Calculated properties

Calculations on ThTl (space group Pbcm) with r2SCAN yield a Bader partial charge averaged over Th sites of 1.24 e and a Bader partial charge averaged over Tl sites of -1.24 e.
Calculations on GeInSr2Te5 (space group Cmc2_1, orthorhombic) with r²SCAN+rVV10 yield a Bader partial charge averaged over Sr sites of 1.49 e, a Bader partial charge averaged over In sites of 0.78 e, a Bader partial charge averaged over Ge sites of 0.45 e and a Bader partial charge averaged over Te sites of -0.84 e.
With r2SCAN, we obtain for CuRh3Sr2Zn4 (space group P-4m2, tetragonal) a Bader partial charge averaged over Sr sites of 1.38 e, a Bader partial charge averaged over Rh sites of -0.94 e, a Bader partial charge averaged over Cu sites of -0.19 e and a Bader partial charge averaged over Zn sites of 0.06 e.
Calculations on F6Mg2Sr (space group P-31m, trigonal) with r2SCAN yield a Bader partial charge averaged over Sr sites of 1.76 e, a Bader partial charge averaged over Mg sites of 1.79 e and a Bader partial charge averaged over F sites of -0.89 e.
Calculations on Ba3Si2As4 (space group C2/c) with r²SCAN+rVV10 yield a Bader partial charge averaged over Ba sites of 1.33 e, a Bader partial charge averaged over Si sites of 0.76 e and a Bader partial charge averaged over As sites of -1.38 e.
Calculations on YP5O14 (space group Pnma) with r2SCAN yield a Bader partial charge averaged over Y sites of 2.45 e, a Bader partial charge averaged over P sites of 3.88 e and a Bader partial charge averaged over O sites of -1.56 e.
Calculations on fcc Fe with r2SCAN yield a Bader partial charge averaged over Fe sites of 0.00 e.
With r²SCAN+U, we obtain for Mn6O12V (space group R-3, rhombohedral) a Bader partial charge averaged over Mn sites of 1.88 e, a Bader partial charge averaged over V sites of 2.40 e and a Bader partial charge averaged over O sites of -1.14 e.
With r²SCAN+rVV10, we obtain for C22H17P (space group P2_1, monoclinic) a Bader partial charge averaged over C sites of -0.12 e, a Bader partial charge averaged over H sites of 0.05 e and a Bader partial charge averaged over P sites of 1.74 e.
Calculations on La6SSb2Se3 (space group C2/m, monoclinic) with r²SCAN+rVV10 yield a Bader partial charge averaged over La sites of 1.56 e, a Bader partial charge averaged over Sb sites of -1.67 e, a Bader partial charge averaged over Se sites of -1.48 e and a Bader partial charge averaged over S sites of -1.59 e.
With r²SCAN+rVV10, we obtain for Ag2I4KTl (space group I222, orthorhombic) a Bader partial charge averaged over K sites of 0.84 e, a Bader partial charge averaged over Tl sites of 0.62 e, a Bader partial charge averaged over Ag sites of 0.29 e and a Bader partial charge averaged over I sites of -0.51 e.
With r²SCAN+rVV10, we obtain for Cl8Mg3Tl2 (space group C2/m, monoclinic) a Bader partial charge averaged over Tl sites of 0.78 e, a Bader partial charge averaged over Mg sites of 1.74 e and a Bader partial charge averaged over Cl sites of -0.85 e.
With r²SCAN+rVV10, we obtain for C18H14HgN4S2 (space group P-1, triclinic) a Bader partial charge averaged over Hg sites of 0.75 e, a Bader partial charge averaged over C sites of 0.16 e, a Bader partial charge averaged over N sites of -1.30 e, a Bader partial charge averaged over H sites of 0.13 e and a Bader partial charge averaged over S sites of -0.11 e.
Calculations on C17H16ClNO2 (space group P-1) with r²SCAN+rVV10 yield a Bader partial charge averaged over C sites of 0.18 e, a Bader partial charge averaged over H sites of 0.06 e, a Bader partial charge averaged over O sites of -1.17 e, a Bader partial charge averaged over N sites of -1.38 e and a Bader partial charge averaged over Cl sites of -0.26 e.
With r2SCAN, we obtain for CsF6RuZn (space group Imma, orthorhombic) a Bader partial charge averaged over Cs sites of 0.95 e, a Bader partial charge averaged over Zn sites of 1.54 e, a Bader partial charge averaged over Ru sites of 1.81 e and a Bader partial charge averaged over F sites of -0.72 e.
With r2SCAN, we obtain for Al2Au3Sc (space group P6_3/mmc, hexagonal) a Bader partial charge averaged over Sc sites of 1.68 e, a Bader partial charge averaged over Au sites of -1.71 e and a Bader partial charge averaged over Al sites of 1.73 e.
With r²SCAN+rVV10, we obtain for AgBr5PbTl2 (space group Cmc2_1, orthorhombic) a Bader partial charge averaged over Tl sites of 0.70 e, a Bader partial charge averaged over Ag sites of 0.47 e, a Bader partial charge averaged over Pb sites of 1.19 e and a Bader partial charge averaged over Br sites of -0.61 e.
Calculations on B4Mo3W (space group Imm2, orthorhombic) with r2SCAN yield a Bader partial charge averaged over W sites of 0.81 e, a Bader partial charge averaged over Mo sites of 0.75 e and a Bader partial charge averaged over B sites of -0.77 e.
Calculations on Mg6Pd5Sb (space group Immm, orthorhombic) with r2SCAN yield a Bader partial charge averaged over Mg sites of 1.58 e, a Bader partial charge averaged over Pd sites of -1.64 e and a Bader partial charge averaged over Sb sites of -1.32 e.
Calculations on Ba2MgAg4Zn3 (space group P-4m2) with r2SCAN yield a Bader partial charge averaged over Ba sites of 1.25 e, a Bader partial charge averaged over Mg sites of 1.29 e, a Bader partial charge averaged over Ag sites of -0.88 e and a Bader partial charge averaged over Zn sites of -0.09 e.
Calculations on CoRh5Ta4 (space group P-1, triclinic) with r2SCAN yield a Bader partial charge averaged over Ta sites of 1.26 e, a Bader partial charge averaged over Co sites of -0.41 e and a Bader partial charge averaged over Rh sites of -0.93 e.
With r2SCAN, we obtain for Ba2GaPd6Sb (space group R-3m, rhombohedral) a Bader partial charge averaged over Ba sites of 1.36 e, a Bader partial charge averaged over Pd sites of -0.55 e, a Bader partial charge averaged over Ga sites of 0.47 e and a Bader partial charge averaged over Sb sites of 0.09 e.
With r²SCAN+rVV10, we obtain for Cl5ORb2Tc (space group I4mm, tetragonal) a Bader partial charge averaged over Rb sites of 0.88 e, a Bader partial charge averaged over Tc sites of 1.93 e, a Bader partial charge averaged over O sites of -0.67 e and a Bader partial charge averaged over Cl sites of -0.60 e.
Calculations on LiCa2CeTe4 (space group P2/m) with r²SCAN+rVV10 yield a Bader partial charge averaged over Li sites of 0.91 e, a Bader partial charge averaged over Ca sites of 1.47 e, a Bader partial charge averaged over Ce sites of 1.71 e and a Bader partial charge averaged over Te sites of -1.39 e.
Calculations on LaMg2AuSn (space group I4mm) with r2SCAN yield a Bader partial charge averaged over La sites of 1.54 e, a Bader partial charge averaged over Mg sites of 1.47 e, a Bader partial charge averaged over Au sites of -2.53 e and a Bader partial charge averaged over Sn sites of -1.95 e.
Calculations on HoMnGe (space group Pnma) with r2SCAN yield a Bader partial charge averaged over Ho sites of 1.46 e, a Bader partial charge averaged over Mn sites of 0.20 e and a Bader partial charge averaged over Ge sites of -1.66 e.
Calculations on InPdTiZn (space group F-43m, cubic) with r2SCAN yield a Bader partial charge averaged over Ti sites of 1.33 e, a Bader partial charge averaged over Pd sites of -1.18 e, a Bader partial charge averaged over Zn sites of -0.32 e and a Bader partial charge averaged over In sites of 0.17 e.
Calculations on Hf2NScZn (space group P4/mmm, tetragonal) with r2SCAN yield a Bader partial charge averaged over Sc sites of 1.44 e, a Bader partial charge averaged over Hf sites of 1.15 e, a Bader partial charge averaged over Zn sites of -1.60 e and a Bader partial charge averaged over N sites of -2.14 e.
Calculations on CdNa2S4Th (space group P2/m, monoclinic) with r2SCAN yield a Bader partial charge averaged over Na sites of 0.87 e, a Bader partial charge averaged over Cd sites of 1.00 e, a Bader partial charge averaged over Th sites of 2.37 e and a Bader partial charge averaged over S sites of -1.28 e.
With r2SCAN, we obtain for Ti4Ta2Mo (space group P-1) a Bader partial charge averaged over Ti sites of 0.65 e, a Bader partial charge averaged over Ta sites of -0.69 e and a Bader partial charge averaged over Mo sites of -1.23 e.
Calculations on NiSc3Y3 (space group C2/m, monoclinic) with r2SCAN yield a Bader partial charge averaged over Y sites of 0.80 e, a Bader partial charge averaged over Sc sites of 0.26 e and a Bader partial charge averaged over Ni sites of -3.00 e.
With r²SCAN+U+rVV10, we obtain for Cl7Mn2Rb3 (space group I4/mmm, tetragonal) a Bader partial charge averaged over Rb sites of 0.88 e, a Bader partial charge averaged over Mn sites of 1.46 e and a Bader partial charge averaged over Cl sites of -0.79 e.